Computed values

Mo2GaC (10-10) grown on ZrCoBi (110) / r2SCAN+rVV10 / minimum distance across the interface d_min 2.34 Å / interface dipole potential 0.445 eV
Ta2Ni (101) grown on SrN6 (011) / r2SCAN+rVV10 / minimum distance across the interface d_min 1.91 Å / interface dipole potential -0.346 eV
Im-3m Mo(110) on P-421c Pd4Se(100), fit 4 / r2SCAN+rVV10 / minimum distance across the interface d_min 2.55 Å
Sn (100) grown on CaF2 (111) / r2SCAN+rVV10 / minimum distance across the interface d_min 2.94 Å / interface dipole potential 0.375 eV